Simulation summary

## Ga8 Pd2 Rh1 (C2/m, No. 12)
r²SCAN results
Rh 4d PDOS per atom integrated over occupied states: 8.4
occupied Rh 4d band centre relative to EF: -3.12 eV
Pd 4d PDOS per atom integrated over occupied states: 9.2
occupied Pd 4d band centre relative to EF: -3.80 eV
Ga 4s PDOS per atom integrated over occupied states: 1.1
occupied Ga 4s band centre relative to EF: -6.55 eV

## Eu1 Ge1 K2 Se5 (P2₁/c, No. 14)
r²SCAN+rVV10 results
E_VBM − E_VBM(opposite spin): 1.89 eV
spin splitting between the conduction band edges: 0.02 eV

## Ga2 Ni1 Rh4 Zn1 (P4/mmm, No. 123)
r²SCAN results
CIE 1976 lightness: 80
CIELAB a*: 0.00
colour coordinate b*: 3
CIELAB chroma: 3

## Cl6 Ni1 Pd1 Tl2 (Fm-3m, No. 225)
r²SCAN+U results
formation energy per atom: -0.95 eV per atom

## Cs2AuIF8 (Immm)
r²SCAN results
formation energy per atom: -2.02 eV per atom

## Ni3 S8 V2 (Pbam, No. 55)
r²SCAN results
magnetization M: 0.00 μB/atom

## MgBr₂·H₂O (Pnma, No. 62)
r²SCAN+rVV10 results
size of the O NMR quadrupolar coupling CQ: 9.83 MHz
highest zero-field quadrupole resonance frequency of the O nuclei: 2.75 MHz

## K2 Np1 Se4 Sr1 (P2/m, No. 10)
r²SCAN+rVV10 results
K 3p PDOS per atom integrated over occupied states: 6.0
mean energy of the filled potassium 3p states measured from the valence band edge: -13.08 eV
Np 6d PDOS per atom integrated over occupied states: 2.3
Np 5f PDOS per atom integrated over occupied states: 3.9
mean energy of the filled neptunium 5f states measured from the valence band edge: -0.68 eV
Se 4p PDOS per atom integrated over occupied states: 4.9

## Au2 Sn1 Sr2 (C2/c, No. 15)
r²SCAN results
average atomic basin volume of strontium from Bader analysis: 20.0 Å3
average atomic basin volume of gold from Bader analysis: 30.7 Å3
average atomic basin volume of tin from Bader analysis: 34.5 Å3

## Ag7 Al2 Sr3 (R-3m, No. 166)
r²SCAN results
elastic tensor component C11: 63.7 GPa
elastic tensor component C12: 61.0 GPa
elastic tensor component C13: 47.2 GPa
elastic tensor component C33: 94.2 GPa
elastic tensor component C44: 21.4 GPa
elastic tensor component C14: 6.2 GPa

## Zr2Pd3Al (P63/mmc)
r²SCAN results
zirconium site moment: 0.39 μ_B
palladium site moment: 0.03 μ_B

## Br6 Ga3 Y1 (P2₁/c, No. 14)
r²SCAN+rVV10 results
mean atoms-in-molecules (AIM) charge on Y: 2.08 e
mean atoms-in-molecules (AIM) charge on Ga: 0.69 e
mean atoms-in-molecules (AIM) charge on Br: -0.69 e

## I4 Na1 Pt1 (C2/m, No. 12)
r²SCAN+rVV10 results
formation energy per atom: -0.53 eV per atom

## Fe8 Nb3 Ni1 (R3m, No. 160)
r²SCAN results
plasma frequency: 2.42 eV
Fermi velocity vF (rms): 1.71 ×10⁵ m/s
product of resistivity and mean free path: 16.3 ×10⁻¹⁶ Ω m²
smallest intraband plasma frequency: 2.13 eV
plasma frequency along the direction where it is highest: 2.55 eV
ρλ along the most favorable axis: 14.7 ×10⁻¹⁶ Ω m²

## C3 Mo1 Ti3 (Cmcm, No. 63)
r²SCAN results
shear modulus: 158 GPa
Young's modulus E: 391 GPa
Poisson ratio: 0.23
crystallographic density Dx: 5.81 g/cm³
bulk modulus under hydrostatic loading: 246 GPa
Ranganathan–Ostoja-Starzewski anisotropy index: 0.06

## BaLaPd2Sb2 (P-3m1)
r²SCAN+rVV10 results
C_abs/V of a small sphere in water (400–700 nm): 19 μm²/μm³
C_abs/V of a small sphere in water (700–1350 nm): 6.8 μm²/μm³